First-principles data

rhombohedral La3Mn2O14Sb3 (R-3m)
functional: r2SCAN
max. atomic spin moment m_s: 4.396 Bohr magnetons

monoclinic cobalt(II) pyrophosphate (C2/m)
functional: HSE06
max. atomic spin moment m_s: 2.766 Bohr magnetons

rhombohedral ClSSrTl (R3m), nitrogen on the sulfur site, 1 in every 7 substituted
functional: rVV10
remark: doubtful: differences from other cells or methods may come from unequal k-meshes, smearings or other settings
max. atomic spin moment m_s: 0.728 Bohr magnetons

tetragonal AsBe3Cd12Se14 (I-4)
functional: r2SCAN
max. atomic spin moment m_s: 0.312 Bohr magnetons

monoclinic GdNbO6Sr2 (P21/c)
functional: PBEsol+U
max. atomic spin moment m_s: 6.843 Bohr magnetons

zircon-type gadolinium vanadate
functional: SOGGA11
max. atomic spin moment m_s: 6.783 Bohr magnetons

rhombohedral Cr2NiO6Ti (R3)
functional: Hartree-Fock
max. atomic spin moment m_s: 2.754 Bohr magnetons

tetragonal MnSe4SiTl2 (I-42m), (100) slab, d_slab = 11.9 Å
functional: HSE06
remark: not the ground state
max. atomic spin moment m_s: 4.568 Bohr magnetons